First-principles data

PBEsol predicts that tetragonal FeNi2P2 [P-4m2] (compare: mixture) has a V_0 (PBEsol) of 11.54 A^3/atom and a formation energy calculated with the PBEsol functional of -0.544 eV atom⁻¹.

r2SCAN, of the electrons alone gives tetragonal Cs2AgCl [P4/mmm] an optical refractive index of 2.184 and a birefringence of 0.341.

r2SCAN predicts that tetragonal Ti2Nb3S2 [I4/mmm] has a square root of the Fermi-surface average of v_F² of 4.60 10⁵ m/s and a plasma frequency anisotropy ω_p,max/ω_p,min of 5.05.

HSE06 predicts that orthorhombic CsKTe3 [Imm2] has a theoretical E_g (direct) of 1.33 eV.

r2SCAN+D4 predicts that orthorhombic LiSiON [Pca2_1] has a formation enthalpy of -2.08 eV atom⁻¹.

PBEsol predicts that trigonal Mg2Ti2C [P-3m1] has an intrinsic resistivity at 300 K of 16.9 uOhm cm.

HSE06 with spin-orbit coupling gives orthorhombic Os3GaSiP [P2_12_12_1] a valley splitting at the valence band maximum (HSE06) of 360 meV and a direct–fundamental bandgap difference ΔE_g in HSE06 with SOC of 0.01 eV.

HSE06 predicts that tetragonal SrZnGeO4 [I-4] has a magnetic moment of 0.00 μ_B/atom.

HSE06 gives monoclinic Li11Si6As5Te22 [C2] a theoretical E_g (direct) of 1.27 eV.

r2SCAN predicts that La3Pb [Pm-3m] has a max. atomic moment of 0.24 μB, a J_s of 0.10 T, a modulus of the electron spin polarization P(E_F) of 15 % and an energetic preference for ferromagnetism over the lowest-lying alternative ordering of 3 meV per magnetic atom.

r2SCAN gives Li2RhAu [Pmm2] (no spin) an atomic volume of 14.1 A^3/atom.

r2SCAN gives cubic Ir2BeSi [Fm-3m] a formation enthalpy of -0.69 eV atom⁻¹.

r2SCAN+rVV10 gives SnSO4 [Pnma] a pressure derivative of the average refractive index (dn/dP) of 31.44 10⁻³ per GPa, a maximum stress-optic coefficient of 11.6 per TPa, a maximum acousto-optical figure of merit n⁶p²/(ρv³) for longitudinal sound waves of 25.2 10⁻¹⁵ s³/kg and a largest Brillouin scattering figure of merit n⁷p²/ρv of 416.8 10⁻⁹ m² s/kg.

r2SCAN gives orthorhombic KBaP [Pnma] an ion-clamped dielectric constant of 5.39.

r2SCAN gives Sm2Zr3F16 [P422] a ρ of 5.39 g/cm³ and a ΔE vs. competing phases of 93 meV per atom.

PBE predicts that orthorhombic MgPdAl [Pnma] has a formation enthalpy of -0.64 eV atom⁻¹.

r2SCAN gives rhombohedral GaRhO3 [R-3] a theoretical bandgap of 1.77 eV.

r2SCAN predicts that hexagonal PrMgAu2 [P6_3/mmc] has a ρ of 10.27 g/cm³, a ΔE vs. competing phases of -28 meV per atom and a DOS at E_F of 0.70 per eV per atom.

HSE06 gives rhombohedral LiScS2 [R-3m] a formation enthalpy of -1.97 eV atom⁻¹.

HSE06 gives PbFCl-type YOCl a theoretical E_g (direct) of 6.43 eV.

HSE06 with spin-orbit coupling predicts that GeSiBr [P-3m1] has a ΔE_g (smallest vertical gap minus band gap, HSE06 with SOC) of 0.00 eV and a decrease in the HSE06 bandgap on including SOC of 0.09 eV.

r2SCAN+D4 gives CdZnCl4 [I-4] a magnetic moment of 0.00 μ_B/atom.

r2SCAN predicts that rhombohedral ZrTi2H3 [R-3m] has a frequency of the highest optical mode at q = 0 neglecting LO–TO splitting of 1459 cm-1, a frequency of the lowest-lying optical mode of 135 cm-1 and a ν(H) for oscillation in unison with its own images of 1252 cm-1.

HSE06 predicts that monoclinic LiHgB3O6 [C2/m] has an ion-clamped dielectric constant of 2.32, a frequency of the lowest-lying optic mode at the zone centre of 27 cm-1 and a wavenumber of the highest vibrational mode at the Brillouin zone center with TO–LO splitting of 1561 cm-1.

r2SCAN+rVV10 gives monoclinic PbLa2S4 [Cc] a magnetic moment of 0.00 μ_B/atom.

r2SCAN gives Ca3SnN [Pm-3m] a magnetic moment of 0.09 μ_B/atom.

r2SCAN predicts that monoclinic V5Pt [C2/m] has a formation enthalpy of -0.30 eV atom⁻¹.

r2SCAN predicts that orthorhombic Li2MgPdO3 [Pmmn] has an atomic volume of 10.2 A^3/atom.

PBEsol predicts that BaHf2N3 [I4/mmm] has a magnetic moment of 0.00 μ_B/atom.

r2SCAN+rVV10 predicts that rhombohedral NaLiAs2Te4 [R-3m] has an atomic volume of 26.7 A^3/atom.

r2SCAN gives MgHgZn [P63/mmc] a ρ of 8.49 g/cm³, an atomisation energy per atom of 1.33 eV atom⁻¹ and a DOS at E_F of 0.258 per eV per atom.

r2SCAN predicts that orthorhombic BeCO3 [Cmc2_1] has an atomic volume of 10.2 A^3/atom.